Simulation summary

DFT-r2SCAN predicts that the γ-line for a rigid shift of 1/2[11̄0] on the (111) plane of titanium aluminide (TiAl) (space group P4/mmm) (remark: not checked against measurements) has an ideal shear strength (atoms relaxed only normal to the slip plane) of 11.86 GPa.
DFT-r2SCAN predicts that the γ-line for a rigid shift of 1/6[112̄] on the (111) plane of platinum (Pt) (space group Fm3̄m) (2% biaxial compressive strain in the plane) (remark: not checked against measurements) has an ideal shear strength (atoms relaxed only normal to the slip plane) of 2.62 GPa and a generalized stacking fault energy (GSFE) at the end of the slip path, relaxed only normal to the fault plane of 242 mJ/m².